DFT results

* pristine bixbyite Y2O3(111) surface, reaction Y* + 2 Zn(CH3)2(g) → [2 Zn in Y's place, with 1 CH3 adsorbed]* + Y(CH3)3(g) at a top Y atom (originally bonded to 5 O), 1.94 nm² supercell: r2SCAN+rVV10 (remark: not checked against measurements) reaction energy ΔE of the surface conversion 4.68 eV